GGA-PBEsol run on ThTlInF6 [No. 174] (remark: doubtful: the cell and its end members may not have kept one structure) finished: energy relative to the composition-weighted average of ThTl2F6 and ThIn2F6 in their P-62m forms = -0.106 meV per atom